{"compound": "AgAuCdGeTe₄", "space_group": "I4̄, No. 82", "method": "SevenNet-l3i5 (machine-learned potential)", "compression modulus [GPa]": 38}
{"compound": "AlCoF₆", "space_group": "R3̄, No. 148", "method": "PBEsol", "compression modulus [GPa]": 33}
{"compound": "Ti₂MoWS₂Te₆", "space_group": "Cm, No. 8", "method": "rVV10", "compression modulus [GPa]": 39}
{"compound": "KFeF₆", "space_group": "R3̄m, No. 166", "method": "PBEsol", "compression modulus [GPa]": 16}
{"compound": "Ba₂SrSc", "space_group": "F4̄3m, No. 216", "method": "HSE06", "compression modulus [GPa]": 14}
{"compound": "Zr₃V₂Zn", "space_group": "P4/mmm, No. 123", "method": "PET-OMAD-S (machine-learned potential)", "remark": "not the ground state", "compression modulus [GPa]": 109}
{"compound": "Cs₂TeBr₃Cl₃", "space_group": "Cm, No. 8", "method": "MACE-MPA-0 (machine-learned potential)", "compression modulus [GPa]": 9}
{"compound": "CaZnCl₄", "space_group": "I4₁/a, No. 88", "method": "PBEsol", "compression modulus [GPa]": 42}
{"compound": "Zn₆Te₅O", "space_group": "P31m, No. 157", "method": "PBEsol", "compression modulus [GPa]": 58}
{"compound": "HfPtGe₂", "space_group": "P4/nmm, No. 129", "method": "PBEsol", "compression modulus [GPa]": 147}
{"compound": "Cd₄SnSSe₄", "space_group": "R3m, No. 160", "method": "PET-MAD-S 1.6 (machine-learned potential)", "compression modulus [GPa]": 63}
{"compound": "CsIrSe₂", "space_group": "R3̄m, No. 166", "method": "SevenNet-l3i5 (machine-learned potential)", "compression modulus [GPa]": 62}
{"compound": "InAl5P3Sb3", "space_group": "P3m1", "method": "MACE-MPA-0 (machine-learned potential)", "compression modulus [GPa]": 64}
{"compound": "BaSr₃SbBr₅", "space_group": "Imm2, No. 44", "method": "PET-OMat-S+D3(BJ) (machine-learned potential)", "compression modulus [GPa]": 24}
{"compound": "Mg₂In₃", "space_group": "R3̄m, No. 166", "method": "AM05", "compression modulus [GPa]": 43}
{"compound": "Na₂MgZnSTe₂", "space_group": "Cm, No. 8", "method": "PBEsol", "compression modulus [GPa]": 24}
{"compound": "V₂Ru₃Zn", "space_group": "P4/mmm, No. 123", "method": "PET-OMAD-S (machine-learned potential)", "compression modulus [GPa]": 230}
{"compound": "MoTa₂W₃", "space_group": "P3̄m1, No. 164", "method": "PET-OMat-S (machine-learned potential)", "compression modulus [GPa]": 254}
{"compound": "Sr₂AuP", "space_group": "R3̄m, No. 166", "method": "PBEsol", "compression modulus [GPa]": 35}
{"compound": "Ti2S4Br3Cl", "space_group": "P1", "method": "SevenNet-0+D3(BJ) (machine-learned potential)", "compression modulus [GPa]": 21}
{"compound": "RuRh₂Pt", "space_group": "I4̄m2, No. 119", "method": "SevenNet-l3i5 (machine-learned potential)", "compression modulus [GPa]": 285}
{"compound": "Be4Br6ICl", "space_group": "P1", "method": "SevenNet-l3i5+D3(BJ) (machine-learned potential)", "compression modulus [GPa]": 11}
{"compound": "MgLa₃N", "space_group": "Pm3̄m, No. 221", "method": "MACE-MPA-0 (machine-learned potential)", "compression modulus [GPa]": 48}
{"compound": "Sn₂Ge₂STe₃", "space_group": "R3m, No. 160", "method": "PBEsol", "compression modulus [GPa]": 43}